* a shorted capacitor of tetragonal (P4mm) PbZr0.5Ti0.5O3 (001) between Ag(001) electrodes, 16 cation planes thick, ending in (Zr,Ti)O2 below and PbO above, ordered alloy, fcc Ag strained to fit the film, single domain, polarized toward the top interface, planes counted from the interface that the polarization points away from: r²SCAN+rVV10 (remark: not checked against measurements) avg. cation Bader charge, cation plane no. 13 2.46 e, avg. cation Bader charge, cation plane no. 14 1.40 e, avg. cation Bader charge, cation plane no. 15 2.45 e, avg. cation Bader charge, cation plane no. 16 0.99 e
* tetragonal P4mm PbZr0.5Ti0.5O3(001) ferroelectric capacitor with Cr(001) electrodes under short-circuit boundary conditions, 16 cation planes thick, ending in (Zr,Ti)O2 below and PbO above, ordered alloy, bcc Cr strained to fit the film, abrupt single-domain model, polarized toward the top interface, planes counted from the interface that the polarization points away from: r²SCAN+rVV10 (remark: not checked against measurements) avg. cation Bader charge, cation plane no. 13 2.45 e, avg. cation Bader charge, cation plane no. 14 1.39 e, avg. cation Bader charge, cation plane no. 15 2.44 e, avg. cation Bader charge, cation plane no. 16 0.60 e